First-principles data

1. amorphous multicomponent oxide with In, Ga and Zn cations in a mole ratio of 1:3:6, H atom (neighbours Zn at 1.71 Å (which has 3 O), Zn at 1.74 Å (3 O); nearest O at 2.61 and 2.93 Å) at an O vacancy holding two H (charge 0; as two H on metals; the missing O was bonded to 4 Zn; nearest metals Zn at 1.8 Å, Zn at 2.1 Å, Zn at 2.4 Å, Zn at 2.8 Å and Ga at 3.4 Å): HSE06 on r2SCAN geometries (remark: such values missed their lab check, which had only other elements; a learned potential made the glass) NQCC C_Q for ²H -0.037 MHz, asymmetry η$_Q$ of the quadrupole coupling tensor 0.64
2. ZrSiO4 [I41/amd], Al on Si's site next to F on O's site, in its lowest form at each charge: HSE06 hybrid DFT (remark: not checked against measurements) defect relaxation volume in charge state +1 at E$_F$ = E$_{VBM}$ 5.1 Å³, defect relaxation volume in charge state +1 at E$_F$ = E$_{CBM}$ 9.5 Å³
3. cassiterite (SnO$_2$), Ni at the Sn position ($\mathrm{Ni_{Sn}}$), charge -1, spin 3/2, about D2h symmetry, nucleus: Ni with 6 O at 2.00 to 2.03 Å, part of the defect and with the most spin: HSE06 hybrid DFT (remark: the ground state is unsure) integrated spin magnetization in the atom's Voronoi volume 2.209 electrons, spin-up minus spin-down s occupation in the atom's PAW sphere 0.001 electrons, PAW-sphere p spin population of the atom -0.005 electrons, N$_d$↑ − N$_d$↓ in the atom's PAW sphere 2.190 electrons
4. Ge(100)-(2×1):H (one H on each dimer atom) with 4.7 H per nm² replaced by Cl, reaction H(surface) + 1/2 Cl2(g) → Cl(surface) + 1/2 H2(g), 1.28 nm² cell: rev-vdW-DF2//r2SCAN+rVV10 (remark: r2SCAN+rVV10 missed its lab check on metals) mean reaction energy between zero coverage and this coverage -1.53 eV